DFT results

gaseous CO(OH)2 (name: carbonic acid) was studied in ωB97X-D3(BJ), where its shortest C–O bond length equals 1.202 Å, its greatest internuclear distance among the carbon–oxygen bonds equals 1.336 Å and its distance between bonded oxygen and hydrogen atoms equals 0.966 Å.
Within ωB97X-D3(BJ), gaseous PhCOOH⁺ (doublet, cation of: benzoic acid) is found to have a shortest C–O bond length of 1.201 Å, a greatest internuclear distance among the carbon–oxygen bonds of 1.333 Å, a distance between bonded oxygen and hydrogen atoms of 0.974 Å, a shortest C–C bond length of 1.372 Å, a maximum C-C bond length of 1.511 Å and a distance between bonded carbon and hydrogen atoms of 1.093 Å.